Computed values

| compound | symmetry | system | method | remark | ⟨v_F⟩ [×10⁵ m/s] |
|---|---|---|---|---|---|
| C16 Zr2Ni | - | r2SCAN structure | r2SCAN+SOC | - | 2.81 |
| Ca5Pt3 | I4/mcm, No. 140 | r2SCAN structure | HSE06 | - | 5.79 |
| Y2Au2Sn | P4_2/mnm, No. 136 | r2SCAN structure | r2SCAN+SOC | - | 5.31 |
| Ni5Ga3 | Cmmm, No. 65 | r2SCAN structure, axes c < a < b | r2SCAN | - | 4.38 |
| C40 vanadium disilicide | - | r2SCAN structure | r2SCAN | - | 2.86 |
| LaPdSn | Pnma | r2SCAN structure, axes b < a < c | LAK | - | 3.34 |
| Li3Pd | Fm-3m, No. 225 | r2SCAN structure | HSE06 | - | 10.2 |
| Mo2CoB2 | Immm | r2SCAN structure, axes a < b < c | HSE06 | - | 4.71 |
| Ba2Pd | Pnma, No. 62 | r2SCAN structure, axes b < a < c | r2SCAN+SOC | - | 3.14 |
| hexagonal Mg2Ni | P6_222, No. 180 | r2SCAN structure | HSE06 | - | 6.95 |
| RhSi (rhodium monosilicide) | P2_1/c, No. 14 | r2SCAN structure, axes a < b < c | PBEsol | - | 3.79 |
| Pt9Cu3B5 | P-62m, No. 189 | r2SCAN structure | r2SCAN | - | 4.96 |
| rock salt scandium monoantimonide | - | r2SCAN structure | HSE06 | without dispersion, so weakly bound layers or chains may lie too far apart | 7.88 |
| TaCoB2 | Pnma, No. 62 | r2SCAN structure, axes b < a < c | LAK | - | 2.38 |
| TlCu2Te2 | I4/mmm, No. 139 | r2SCAN structure | HSE06 | - | 7.19 |
| Y2MgCu2 | P4/mbm, No. 127 | r2SCAN structure | LAK | - | 4.05 |